Ni3AlTe4Br4 (P1); rev-vdW-DF2 (remark: doubtful: the cell and its end members may not have kept one structure); alloy formation enthalpy from the C2/m parent compounds NiTeBr and AlTeBr 19.58 meV/atom